Calculated properties

CrC7O5NHF2 (No. 2)
functional: r2SCAN+rVV10
shear modulus μ: 6 GPa
Young's modulus E: 15 GPa

m-zirconium dioxide
functional: r2SCAN meta-GGA
shear modulus μ: 92 GPa
Young's modulus E: 236 GPa
expt.: shear modulus 96 GPa (monoclinic, polycrystal, 298 K), Young's modulus 245 GPa (monoclinic)

BiBrCdO2 (No. 38)
functional: r2SCAN+D4
shear modulus μ: 22 GPa
Young's modulus E: 57 GPa

BaSr2SiO5 (I4/mcm)
functional: r2SCAN meta-GGA
shear modulus μ: 57 GPa
Young's modulus E: 143 GPa

Ir2LiTe4 (No. 166)
functional: r2SCAN+rVV10
shear modulus μ: 21 GPa
Young's modulus E: 56 GPa

HfOZr3 (No. 221)
functional: r2SCAN meta-GGA
shear modulus μ: 73 GPa
Young's modulus E: 186 GPa

BiScTe3 (No. 160)
functional: r2SCAN meta-GGA
shear modulus μ: 16 GPa
Young's modulus E: 39 GPa

AgAuPt4 (No. 156)
functional: r2SCAN meta-GGA
shear modulus μ: 50 GPa
Young's modulus E: 140 GPa